Computed values

SrCa2Au [Pnma], (010) surface, 14.9 Å film | r²SCAN | work function 2.72 eV
MoCu4 [I4/mmm], (110) surface, 3.6 Å film | SG4 | work function 4.48 eV
CuZn2P2O8 [P-1], (001) surface, 18.4 Å film | vdW-DF-C09 (remark: doubtful) | work function 6.63 eV
(11-20)-oriented Ti4SiC2Sb surface [P-6m2], 6.2 Å thick | optPBE-vdW | work function 3.84 eV
(001)-oriented Zr2NiCu surface [P21/m], 11.9 Å thick | HSE | work function 2.91 eV
(110)-oriented ScPt2In surface [Fm-3m], 6.9 Å thick | BLYP | work function 3.56 eV
(100)-oriented TiCoSn surface [Pnma], 12.4 Å thick | r2SCAN+rVV10 | work function 4.21 eV
(10-10)-oriented Ni2AuCuSn4 surface [P-3m1], 10.5 Å thick | r²SCAN | work function 4.50 eV
(110)-oriented RhPdNiAl surface [F-43m], 6.3 Å thick | r²SCAN | work function 4.75 eV
(10-10)-oriented Ti3Mo3Ge2Si surface [P-62m], 18.1 Å thick | r2SCAN+SOC | work function 4.22 eV
(10-10)-oriented MnSn surface [P6/mmm], 12.3 Å thick | HSE | work function 4.25 eV
(010)-oriented La3PdGe3 surface [Imm2], 10.8 Å thick | r²SCAN | work function 3.52 eV
(010)-oriented Mo2SiGe3 surface [Cm], 9.8 Å thick | r2SCAN+D3(BJ) | work function 4.70 eV
CaNi2P4 [Fddd], (100) surface, 3.8 Å film | r2SCAN+rVV10 | work function 4.46 eV
(11-20)-oriented Ba2Pt6GeAs surface [R-3m], 6.7 Å thick | HSEsol | work function 4.43 eV
(100)-oriented MgLaPdSi2 surface [I-4m2], 6.3 Å thick | TASK | work function 3.59 eV